{"compound": "a-Si3N4 slab terminated by NH2 (4.3 nm⁻²) and NH (4.3 nm⁻²)", "system": "reaction Mo(cht)(CO)3 → Mo(cht)(CO)2* + CO (Mo(cht)(CO)3 = tricarbonyl(cycloheptatriene)molybdenum) at a full inhibitor layer of butanal (bound by butanal → C4H8O*; 0.9 per nm²), 1.16 nm² supercell", "method": "r2SCAN+rVV10", "remark": "an unconfirmed saddle; one patch of a glass that a learned potential made; the slab has a lower form", "reacting Mo-N distance at the transition state [angstrom]": 2.45, "reacting Mo-C distance at the transition state [angstrom]": 2.46}